Computed values

compound	space group	case	theory	D(E) averaged from about 0.2 eV below to about 0.2 eV above E$_{F}$ [states/eV per atom]	mean magnitude of the group velocity on the Fermi surface [10⁵ m/s]
FeS	P4/nmm, no. 129	+0.8% (001) biaxial strain	r²SCAN+rVV10	0.475	3.385